DFT results

r2SCAN+rVV10 run on tetragonal (P42/nmc) HfO2 with Mg on 3.12% of the cation sites and compensating vacancies on 1.56% of the O sites, clamped to the polar phase's (111) plane at +1% biaxial strain, in its own lowest orientation, one quasi-random Hf31MgO63 cell (remark: the tetragonal cell is distorted, and is tetragonal only on average) finished: V/N_cation = 33.22 Å^3, σ∥ (mean in-plane stress, tensile positive) = 1.6 GPa
r2SCAN+rVV10 run on wurtzite Al0.67Sc0.33N with B on 8.33% of the cation sites, (0001) film at -3% biaxial strain, one quasi-random Al28Sc16B4N48 cell, uniform polarization reversal through the layered hexagonal structure finished: saddle-point volume per cation site = 20.62 Å^3, c/a ratio at the saddle point = 1.526, calculated electronic band gap (at the transition state) = 2.2 eV
r2SCAN+rVV10 run on (Mg, Mo) co-doped layered hexagonal AlN with 12.5% Mg and 4.17% Mo on the cation sites, layers held flat, fully relaxed, single Al40Mg6Mo2N48 SQS finished: V/N_cation = 20.12 Å^3, c/a ratio = 1.262
r2SCAN+rVV10 run on wurtzite-type Ga0.75Sc0.25N with lutetium substituted on 2.08% of the cation sites, stress-free, one Ga35Sc12LuN48 SQS, homogeneous ferroelectric reversal along the path through the layered-hexagonal nonpolar reference finished: saddle-point volume per cation site = 23.25 Å^3, c/a ratio at the saddle point = 1.333, calculated electronic band gap (at the transition state) = 2.0 eV
r2SCAN+rVV10 run on Fe-substituted polar orthorhombic HfO2 with Fe on 6.25% of cation sites and 1.56% of the O sites vacant to compensate it, stress-free cell, one SQS of composition Hf30Fe2O63, uniform +P to -P reversal, polar ↔ spacer layers (remark: another path to the same state is lower) finished: saddle-point volume per cation site = 35.02 Å^3, calculated electronic band gap (at the transition state) = 2.0 eV
r2SCAN+rVV10 run on (Be, Hf) co-doped layered hexagonal AlN with 4.17% Be and 4.17% Hf on the cation sites, layers held flat, fully relaxed, single Al44Be2Hf2N48 SQS finished: V/N_cation = 19.63 Å^3, c/a ratio = 1.268
r2SCAN+rVV10 run on Al0.67Sc0.33N in the flat-layer P6_3/mmc-type hexagonal structure (planarity imposed), 16.7% of cation sites occupied by Ga, film constrained in plane to the (0001) net of the wurtzite phase, equibiaxial strain -1%, alloy modeled by one Al24Sc16Ga8N48 SQS finished: V/N_cation = 21.01 Å^3, c/a ratio = 1.431, σ∥ (mean in-plane stress, tensile positive) = -30.7 GPa
r2SCAN+rVV10 run on charge-compensated Ta-doped polar orthorhombic HfO2 (Pca2_1) with Ta on 12.5% and vacancies on 3.12% of the cation sites, fully relaxed, one Hf27Ta4O64 SQS, uniform switching through the tetragonal P4_2/nmc structure (remark: the tetragonal structure is distorted) finished: saddle-point volume per cation site = 33.13 Å^3, calculated electronic band gap (at the transition state) = 4.2 eV
r2SCAN+rVV10 run on Y-substituted polar orthorhombic HfO2 with Y on 12.5% of cation sites and 3.12% of the O sites vacant to compensate it, fully relaxed, single Hf28Y4O62 SQS finished: V/N_cation = 33.86 Å^3, mean anion polar displacement (fluorite reference) = 0.241 Å
r2SCAN+rVV10 run on wurtzite-type Al0.67Sc0.33N with boron substituted on 16.7% of the cation sites, stress-free, one Al24Sc16B8N48 SQS, homogeneous ferroelectric reversal along the path through the layered-hexagonal nonpolar reference finished: saddle-point volume per cation site = 21.21 Å^3, c/a ratio at the saddle point = 1.341, calculated electronic band gap (at the transition state) = 1.4 eV
r2SCAN+rVV10 run on tetragonal ZrO2:Ti (P42/nmc, Ti at 6.25% of cations), epitaxially strained to the (111) plane of the polar phase at +3% biaxial strain, in its own lowest-energy orientation, single Zr30Ti2O64 SQS (remark: the tetragonal cell is distorted, and is tetragonal only on average) finished: V/N_cation = 34.36 Å^3, σ∥ (mean in-plane stress, tensile positive) = 3.8 GPa
r2SCAN+rVV10 run on Pca2₁ Hf0.5Zr0.5O2 with 6.25% Sn on the cation sites, fully relaxed, single Hf15Zr15Sn2O64 SQS finished: V/N_cation = 33.51 Å^3, mean anion polar displacement (fluorite reference) = 0.280 Å
r2SCAN+rVV10 run on polar o-phase (Pca21) Hf0.5Zr0.5O2 containing uncompensated O vacancies at a site concentration of 3.12%, stress-free cell, one SQS of composition Hf16Zr16O62, uniform +P to -P reversal, polar ↔ spacer layers finished: saddle-point volume per cation site = 33.45 Å^3, calculated electronic band gap (at the transition state) = 1.4 eV
r2SCAN+rVV10 run on t-phase Hf0.5Zr0.5O2 (P42/nmc) with 3.12% Ba (cation-site basis) and 1.56% compensating O vacancies (O-site basis), epitaxially strained to the (001) plane of the polar phase at +1% biaxial strain, in its own lowest-energy orientation, single Zr16Hf15BaO63 SQS (remark: the tetragonal cell is distorted, and is tetragonal only on average) finished: V/N_cation = 34.57 Å^3, σ∥ (mean in-plane stress, tensile positive) = 3.8 GPa
r2SCAN+rVV10 run on wurtzite AlN with Zn on 4.17% of the cation sites and Si on 4.17% of the cation sites, stress-free, one quasi-random Al44Zn2Si2N48 cell, lowest unconstrained path found for polarization reversal in 48 formula units finished: saddle-point volume per cation site = 21.16 Å^3, c/a ratio at the saddle point = 1.622, calculated electronic band gap (at the transition state) = 3.9 eV
r2SCAN+rVV10 run on non-polar orthorhombic (Pbcn) HfO2 with Lu on 12.5% of the cation sites and Nb on 12.5% of the cation sites, stress-free, one quasi-random Hf24Lu4Nb4O64 cell finished: V/N_cation = 36.57 Å^3